First-principles data

compound, symmetry, system, theory, remark, highest Γ-point phonon frequency [cm-1]
Al2 As1 In1 P2, "I-4m2, #119", on the lattice of GaAl2P2As, PBEsol, without LO-TO splitting, 461